DFT results

[PET-OMAD-S (machine-learned potential)] rhombohedral Ge4P5N3 (R3): G_VRH = 42.48 GPa, VRH Young's modulus = 110.6 GPa, frequency of the highest optical mode at Γ in the computed cell = 731.9 1/cm, VRH Poisson's ratio = 0.302, aggregate compressional wave velocity VP = 5.572 km s⁻¹, isotropic aggregate VS = 2.969 km s⁻¹
[PBEsol] tetragonal Ag4Au (I4/m): mean atomic volume = 16.7 Å3/atom
[G0W0+BSE] RbCsCaH4 (I4mm): lowest direct exciton binding energy = 0.979 eV, first bright exciton energy EX = 5.016 eV, refractive index at 589 nm including excitonic effects = 1.735
[HSE06+D3(BJ)] trigonal Ti2HfTe6 (P-31m): ΔHf = -0.87 eV atom⁻¹